{"compound": "GaN", "system": "V_Ga defect, charge 0, spin 3/2, about C3v symmetry, nucleus: Ga with 4 N at 1.94 to 1.95 Å, 4.41 Å from the atom with the most spin, mean of 6 alike", "method": "PBEsol on HSE06 geometries", "⁶⁹Ga quadrupolar coupling constant CQ [MHz]": 2.20, "local spin population from Voronoi analysis [electrons]": 0.001}
{"compound": "monoclinic Ga2O3", "system": "F_O-V_Ga, charge -1, spin 1/2, on the Ga site with 4 O at a mean 1.84 Å and the O site with 3 Ga at a mean 1.91 Å, about Cs symmetry, nucleus: Ga with 4 O at 1.83 to 1.87 Å, 3.23 Å from the atom with the most spin, mean of 2 alike", "method": "hybrid DFT (HSE06)", "⁶⁹Ga quadrupolar coupling constant CQ [MHz]": 15.7, "electric field gradient asymmetry parameter": 0.60, "local spin population from Voronoi analysis [electrons]": -0.001}
{"compound": "InGaZnO4", "space_group": "No. 10", "system": "W_In-V_Ga, Ga and Zn ordered in rows, charge +1, spin 1/2, on the In site with 6 O at a mean 2.19 Å, about C1 symmetry, nucleus: Ga with 5 O at 1.81 to 2.15 Å, 2.15 Å from the atom with the most spin", "method": "DD-PBE0 on HSE06 geometries", "remark": "not fully relaxed", "⁶⁹Ga quadrupolar coupling constant CQ [MHz]": -19.7, "local spin population from Voronoi analysis [electrons]": -0.006}
{"compound": "α-Al2O3", "space_group": "R-3c", "system": "Ga on Al's site, charge +1, spin 1/2, about C1 symmetry, nucleus: Ga with 5 O at 1.83 to 2.04 Å, part of the defect, 2.4 Å from the atom with the most spin", "method": "DD-PBE0 on HSE06 geometries", "⁶⁹Ga quadrupolar coupling constant CQ [MHz]": 24.5, "local spin population from Voronoi analysis [electrons]": 0.000}